Simulation summary

Formula	Symmetry	Case	Theory	Electron work function [eV]
CoAgAs4(11-20)	R-3m	slab thickness = 4.2 Å	PBE	4.76